Simulation summary

Q: What does LDA give for La2BiTe (space group Cmme, #67)?
A: The calculated band gap Eg is 0.00 eV.

Task: estimate the GW (G0W0 from r2SCAN) result for Na4GaBr5 (space group C2/m, #12) (on the lattice of Na4GaI5).
Answer: calculated band gap Eg 5.58 eV